DFT results

fluorinated wurtzite ZnO(10-10), with 11.9 F per nm², ligand transfer F* + BCl3 → Cl* + BFCl2, which hands Cl to a top Zn atom (originally bonded to 4 F and 1 O; already with 1 Cl in place of as many F), 1.34 nm² cell; r2SCAN+rVV10 (remark: the surface is metastable, as it has a lower form); bond length of the newly formed Cl–Zn bond in the product state: 2.31 Å
ZnF2(110), ligand transfer F* + AlCl(CH3)2 → Cl* + AlF(CH3)2, which hands Cl to a top Zn atom (originally bonded to 5 F), 1.65 nm² cell; r2SCAN+rVV10 (remark: the product has a lower form); bond length of the newly formed Cl–Zn bond in the product state: 2.33 Å